DFT results

Compound	Symmetry	Method	Mixing energy relative to CsO4Br and CsO4I in the I41/amd structure [meV per atom]
ordered CsO4I0.5Br0.5	I-4m2	DFT-r2SCAN	1.137